Simulation summary

When conduction electrons in Be$_{2}$Ge$_{2}$As$_{3}$P in C2 is calculated with r2SCAN + SOC (remark: The undoped crystal's own electrons and holes change the coefficient by 10 μV/K or more up to 10¹⁸ per cm³ at 900 K, and the second set's often at heavier doping and lower temperature too. Those values hang on the gap, and on giving electrons and holes the same relaxation time. r2SCAN usually makes a gap too narrow. HSE06 gives these bands a gap of 1.24 eV), the Seebeck coefficient at 600 K (doping 1e+18 per cm³) is -528 μV/K, the Seebeck coefficient at 600 K (doping 1e+19 per cm³) is -333 μV/K, the Seebeck coefficient at 600 K (doping 1e+20 per cm³) is -161 μV/K and the Seebeck coefficient at 600 K (doping 1e+21 per cm³) is -78 μV/K.